{"compound": "clean (001) face of HfO₂ in the monoclinic phase", "system": "C atom (in C6H16NSi; bonded to H, N and 2 C; one of 2 alike) of reacted SiH3(NiPr2) (split into C6H16NSi (on Hf and O) and H (on Hf)), coverage 0.95 × 10¹⁴ cm⁻²", "method": "r2SCAN ΔSCF on r2SCAN+rVV10 geometries", "remark": "its lab check passed, but had no case like this; the surface is metastable, as it has a lower form; other products may be lower", "core-level C 1s binding energy (from the vacuum level of the adsorbate-free surface, calibrated to one measured line) [eV]": 291.25}
{"compound": "bare Mo(110)", "system": "C atom (bonded to 3 H and C; one of 8 alike) of intact adsorbed Ti(OiPr)4, coverage 0.65 per nm²", "method": "RPBE ΔSCF on r2SCAN+rVV10 geometries", "remark": "its lab check passed, but had no case like this", "core-level C 1s binding energy (from the Fermi level, calibrated to one measured line) [eV]": 285.24}
{"compound": "bare Cu₂O(111) surface", "system": "C atom (bonded to O and 2 C, and to O of the surface) of intact adsorbed hexafluoroacetylacetone (enol), coverage 0.81 × 10¹⁴ cm⁻²", "method": "HSE06 ΔSCF on r2SCAN+rVV10 geometries", "remark": "its lab check passed, but had no case like this; another termination may be more stable; the surface is metastable, as it has a lower form; includes a rearrangement of the slab; at best metastable, as a reacted form is lower; less sure, as electrons probably drifted into a level that the hole pulls down", "core-level C 1s binding energy (from the vacuum level of the adsorbate-free surface, calibrated to one measured line) [eV]": 293.61}
{"compound": "clean (-111) face of ZrO₂ in the monoclinic phase", "system": "C atom (in C4H12HfN2; bonded to 3 H and N; one of 4 alike) of the adsorbed product of the step Hf(NMe2)3* → Hf(NMe2)2* + NMe2* (earlier: Hf(NMe2)4 dissociates at its bond to NMe2), coverage 0.75 × 10¹⁴ cm⁻²", "method": "PBEsol ΔSCF on r2SCAN+rVV10 geometries", "remark": "its lab check passed, but had no case like this; the product may have lower forms", "core-level C 1s binding energy (from the vacuum level of the adsorbate-free surface, calibrated to one measured line) [eV]": 290.84}
{"compound": "(2×1)-reconstructed Ge(100) surface with each dimer atom capped by one H", "system": "C atom (in C4H10AlO; bonded to H, O and 2 C) of the adsorbed product of the step Ge-H* + AlMe2(OiPr) → Ge-AlMe(OiPr)* + CH4, coverage 0.78 × 10¹⁴ cm⁻²", "method": "r2SCAN ΔSCF on r2SCAN+rVV10 geometries", "remark": "its lab check passed, but had no case like this; the product may have lower forms", "core-level C 1s binding energy (from the vacuum level of the adsorbate-free surface, calibrated to one measured line) [eV]": 290.86}
{"compound": "Ru(0001) slab with H adatoms in threefold fcc sites at full monolayer coverage", "system": "C atom (in C8H22N2Si; bonded to N and 3 C; C-N 1.48 Å, C-C 1.53 Å) of reacted SiH2(NHtBu)2 (turned into C8H23N2Si (with H from the slab, on Ru)), coverage 0.63 × 10¹⁴ cm⁻²", "method": "r2SCAN ΔSCF on r2SCAN+rVV10 geometries", "remark": "its lab check passed, but had no case like this; other products may be lower; the hole is probably overscreened in this small cell; a charge-transfer final state, so the main line may lie higher", "core-level C 1s binding energy (from the Fermi level, calibrated to one measured line) [eV]": 286.62}
{"compound": "clean (111) surface of platinum", "system": "C atom (in CO; bonded to O, and to 3 Pt of the surface; one of 2 alike) of the adsorbed product of the step Co(C5H5)(CO)* → Co(C5H5)* + CO* (earlier: CoCp(CO)2 dissociates at its bond to CO), coverage 0.94 × 10¹⁴ cm⁻²", "method": "RPBE ΔSCF on r2SCAN+rVV10 geometries", "remark": "its lab check passed, but had no case like this; the program warned about the relaxation's electronic state; the product may have lower forms", "core-level C 1s binding energy (from the Fermi level, calibrated to one measured line) [eV]": 285.71}
{"compound": "β-Si₃N₄(0001) termination carrying 6.0 NH₂ + 6.0 NH per nm²", "system": "C atom (in a molecule with no bond to the surface; bonded to N and 2 C; C-N 1.35 Å, C-C 1.39 to 1.41 Å) of intact adsorbed benzotriazole, coverage 0.67 × 10¹⁴ cm⁻²", "method": "PBEsol ΔSCF on r2SCAN+rVV10 geometries", "remark": "its lab check passed, but had no case like this", "core-level C 1s binding energy (from the vacuum level of the adsorbate-free surface, calibrated to one measured line) [eV]": 290.07}